Calculated properties

With AMSET (r2SCAN's bands fitted to HSE06's, with spin-orbit coupling), we obtain for YLuCBr2 (space group P3m1, #156) (temperature: 300, bands: hse06, carriers: electrons, doping: 19) a relative contribution of polar optical phonons to electron scattering in the pure crystal at 300 K of 97 %, an inverse electron lifetime due to polar phonons in the impurity-free crystal at 300 K of 67.9 per ps, an electron conductivity σ_n at 300 K (10¹⁹ electrons/cm³, AMSET) of 107 S/cm and a Seebeck coefficient calculated with AMSET at 300 K and an electron concentration of 10¹⁹ cm⁻³ of -305 uV/K.

With AMSET (r2SCAN's bands fitted to HSE06's, without spin-orbit coupling), we obtain for lithium zinc gallium oxide (LiZn4GaO6) (space group C222, #21) (temperature: 300, bands: hse06, carriers: electrons, doping: 19) a relative contribution of polar optical phonons to electron scattering in the pure crystal at 300 K of 71 %, an inverse electron lifetime due to polar phonons in the impurity-free crystal at 300 K of 22.1 per ps, a Seebeck coefficient calculated with AMSET at 300 K and an electron concentration of 10¹⁹ cm⁻³ of -138 uV/K and an AMSET n-type PF_best/PF_worst at 300 K and the optimal doping for the best axis of 1.

Calculations on Y2CI2 (space group P-3m1, #164) (temperature: 300, bands: hse06, carriers: electrons, doping: 19) with AMSET (r2SCAN's bands fitted to HSE06's, with spin-orbit coupling) yield a relative contribution of polar optical phonons to electron scattering in the pure crystal at 300 K of 96 %, an inverse electron lifetime due to polar phonons in the impurity-free crystal at 300 K of 65.2 per ps and a Seebeck coefficient calculated with AMSET at 300 K and an electron concentration of 10¹⁹ cm⁻³ of -306 uV/K.